Simulation summary

When CB electrons in orthorhombic SrAl2(PO4)2F2 (P2_12_12_1, no. 19) is calculated with HSE06+SOC, the highest power factor over relaxation time (300 K) is 3.6 ×10¹⁰ W/(m K² s), the highest power factor over relaxation time (600 K) is 9.6 ×10¹⁰ W/(m K² s) and the highest power factor over relaxation time (900 K) is 15 ×10¹⁰ W/(m K² s).

When p-type carriers in zircon-type ScAsO4 (I4_1/amd, no. 141) is calculated with r²SCAN+SOC, the highest power factor over relaxation time (300 K) is 19 ×10¹⁰ W/(m K² s), the highest power factor over relaxation time (600 K) is 44 ×10¹⁰ W/(m K² s) and the highest power factor over relaxation time (900 K) is 57 ×10¹⁰ W/(m K² s).

When p-type carriers in trigonal BaGaSnH (P3m1, no. 156) is calculated with r²SCAN+SOC (remark: The undoped crystal's own electrons and holes change the coefficient by 10 μV/K or more up to 10¹⁸ per cm³ at 600 K and up to 10¹⁹ at 900 K, and the second set's often at heavier doping and lower temperature too. Those values hang on the gap, and on giving electrons and holes the same relaxation time. r2SCAN usually makes a gap too narrow. HSE06 gives these bands a gap of 0.69 eV), the highest power factor over relaxation time (300 K) is 3.3 ×10¹⁰ W/(m K² s), the highest power factor over relaxation time (600 K) is 15 ×10¹⁰ W/(m K² s) and the highest power factor over relaxation time (900 K) is 35 ×10¹⁰ W/(m K² s).

When p-type carriers in α-CaZn2(PO4)2 is calculated with r²SCAN+SOC (remark: The holes are so heavy that they may hop rather than move in bands, which the calculation assumes), the highest power factor over relaxation time (300 K) is 7.3 ×10¹⁰ W/(m K² s), the highest power factor over relaxation time (600 K) is 7.0 ×10¹⁰ W/(m K² s) and the highest power factor over relaxation time (900 K) is 7.9 ×10¹⁰ W/(m K² s).